Q: What does r²SCAN give for H at the (11-21)[1-100] symmetric tilt grain boundary in hcp Ru (interstitial, 2.39 solute atoms per nm²) (remark: the solute's site lies off the boundary plane)?
A: The nearest-neighbour H–Ru spacing (minimum) is 1.87 angstrom, the QTAIM (Bader) atomic charge of the H solute is -0.23 e and the increase in normal expansion over the pure, solute-free grain boundary is 0.03 angstrom.